Crystal  Case  Functional  Remark  Result
Y:Hf0.5Zr0.5O2 in the antipolar Pbca phase, 6.25 cation% Y, with compensating V_O on 1.56% of O sites  Hf15Zr15Y2O63 SQS supercell, one configuration, matched to the polar phase's (001) plane at -1% biaxial strain, own lowest-energy orientation  DFT (PBEsol)  not checked against measurements  short lattice constant of the pseudocubic cell 4.999 Å; intermediate axis length of the pseudocubic unit cell 5.111 Å; length of the longest pseudocubic cell edge 5.201 Å
bare monoclinic HfO2(001)  ordered monolayer of the phosphonic acid C4H11O3P (R-PO(OH)2 → RPO3H* + H*, R = butyl, H* on a surface anion), 3.79 molecules per nm², 1 per cell  rev-vdW-DF2  this kind of calculation missed its lab check; includes a rearrangement of the surface  monolayer thickness (top atom of the uncoated surface to top atom of the molecules, excluding H) 5.5 Å